Computed values

* AlCoCuNi in F-43m: MACE-MPA-0 (machine-learned potential) ΔHf -0.26 eV atom⁻¹
* Hf3Se8Ti in P-3m1: HSE06+D3(BJ) (remark: doubtful: it includes the strain energy of another functional's geometry) ΔHf -1.45 eV atom⁻¹
* Ba3Au8Sn3 in C2/m: DFT (LDA) ΔHf -0.55 eV atom⁻¹
* Ta5Nb4Pd in P4/mmm: optPBE-vdW (remark: doubtful: it includes the strain energy of another functional's geometry) ΔHf -0.06 eV atom⁻¹
* Ba2O2S2Si in P21/m: DFT (LDA) (remark: doubtful: it includes the strain energy of another functional's geometry) ΔHf -2.56 eV atom⁻¹
* Br3Pu in Cmcm, 2D form, 1 layer: PET-OMat-S (machine-learned potential) (remark: doubtful: it includes the strain energy of another functional's geometry) ΔHf -1.75 eV atom⁻¹
* AsIrZr in Imm2: DFT-r2SCAN ΔHf -1.02 eV atom⁻¹
* PbCd7S8 in Amm2: optB88-vdW (remark: doubtful: it includes the strain energy of another functional's geometry) ΔHf -0.69 eV atom⁻¹
* Fe2Ir3Pt3Rh in Cm: MACE-MPA-0 (machine-learned potential) (remark: not the ground state) ΔHf -0.05 eV atom⁻¹
* AsBi5Po6Se3 in Cm: rev-vdW-DF2 ΔHf -0.19 eV atom⁻¹
* LaPtGeSi in P21/m: r2SCAN+D3(BJ)-ATM+SOC (remark: doubtful: it includes the strain energy of another functional's geometry) ΔHf -1.12 eV atom⁻¹
* IrLaO6Rh in P312: DFT-HSE06 (remark: not the ground state; doubtful: it includes the strain energy of another functional's geometry) ΔHf -1.55 eV atom⁻¹